DFT results

ordered Cs0.5Rb0.5VN2 [F-43m]
functional: PET-OMAD-S (machine-learned potential)
remark: doubtful: the cell and its end members may not have kept one structure
energy relative to the composition-weighted average of RbVN2 and CsVN2 in their Fd-3m forms: -0.797 meV/atom